Computed values

Formula; Case; Method; Remark; Result
α-cristobalite SiO2(101) with 4.9 Si-H per nm²; etch step (*O)3SiH + HF(g) + H2O(g) → (*O)3SiF + H2(g) + H2O(g) (HF replacing H, with H2O as the proton's relay), 1.63 nm² cell; HSE06-D3(BJ)//r²SCAN+rVV10 with a CCSD(T) cluster correction; r2SCAN+rVV10 missed its lab check on barriers; "activation energy from the adsorbed state 1.50 eV; transition-state energy relative to the separated reactants 0.83 eV; reverse activation energy relative to the adsorbed products 2.50 eV"
Si0.5Ge0.5(100)-(2×1), with one F on each dimer atom; etch step (*Ge)2(*SiF)GeF + HF(g) → (*Ge)2GeF2 + *SiHF (HF breaking the Ge-Si dimer bond), 1.22 nm² cell; ωB97M-V//r²SCAN+rVV10; "r2SCAN+rVV10 missed its lab check on barriers; one random arrangement of the alloy"; "activation energy from the adsorbed state 1.73 eV; transition-state energy relative to the separated reactants 1.29 eV; reverse reaction barrier 2.22 eV"